rVV10 gives Pt2In [Fm-3m] (at 15 GPa) (remark: doubtful: it includes the strain energy of another functional's geometry) an enthalpy relative to the P63/mmc structure of 418.1 meV/atom.